- Ni3Si (Pm-3m), on the lattice of Ni3Ge: DFT (r2SCAN) (remark: doubtful) density of states within about 0.2 eV of the Fermi level 0.485 states/eV per atom, spin polarisation near the Fermi level -23.90 %
- ZnSn3O4, sheet, on the lattice of CdSn3O4: DFT (PBE) (remark: doubtful) electron affinity 2.7 eV
- Hf$_3$CoPd$_2$Ge$_3$ (Amm2), applied [010]–[100] shear of +2.25%: DFT (PBE) mean distance to the nearest neighbour 2.562 Å, shortest distance from Co to its first shell of neighbours 2.434 Å, longest distance from Co to its first shell of neighbours 2.437 Å
- HfWO5 (Pmn21): DFT (r2SCAN) (remark: doubtful: it includes the strain energy of another functional's geometry) energy of formation -2.8 eV per atom
- KLaTi$_2$O$_6$ (Fm$\bar{3}$m): MACE-MPA-0 (machine-learned potential) shear modulus (Hill average) 105.6 GPa, Young's modulus (Hill average) 265.4 GPa, energy relative to the Amm2 structure 54.83 meV/atom, Poisson's ratio (Hill average) 0.257, longitudinal speed of sound in a polycrystal 7.971 km/s, transverse speed of sound in a polycrystal 4.559 km/s
- anatase-type SnO$_2$: DFT (PBEsol) (remark: without LO-TO splitting) top optical phonon 724 cm⁻¹ [measured: SnO2 (rutile, P42/mnm): highest zone-centre phonon = 782 cm⁻¹ (single crystal, B2g, Raman active)]
- cementite-type Cr$_3$C: DFT (PBEsol) volume 9 Å³ per atom
- CrTaS$_2$Se$_2$ (P3m1): rev-vdW-DF2 lattice constant a 3.265 Å, lattice constant c 12.36 Å, density 6.625 g/cm³, mean distance to the nearest neighbour 2.436 Å, shortest distance from Cr to its first shell of neighbours 2.336 Å, longest distance from Cr to its first shell of neighbours 2.458 Å